DFT results

tetragonal Nb54P (space group P4/mmm, tetragonal), ISPIN = 1 by r²SCAN => theoretical density 8.43 g/cm^3, cohesive energy (E_coh) 6.39 eV per atom, N(EF) 1.258 per eV per atom
Fe4Co (space group C2/m) by r²SCAN => theoretical density 8.14 g/cm^3, signed distance to the hull of all other phases (positive above) 8 meV per atom, cohesive energy (E_coh) 4.78 eV per atom, N(EF) 0.48 per eV per atom
orthorhombic NaPtCu (space group Imma, orthorhombic) by r²SCAN+rVV10 => theoretical density 9.73 g/cm^3, signed distance to the hull of all other phases (positive above) -7 meV per atom, cohesive energy (E_coh) 4.01 eV per atom, N(EF) 0.36 per eV per atom
monoclinic NaCdSbS3 (space group C2/c, monoclinic) by r²SCAN => theoretical density 4.15 g/cm^3, signed distance to the hull of all other phases (positive above) 10 meV per atom, cohesive energy (E_coh) 3.06 eV per atom; vs expt.: NaCdSbS3 (monoclinic): density 4.23 g/cm³ (X-ray density from unit cell)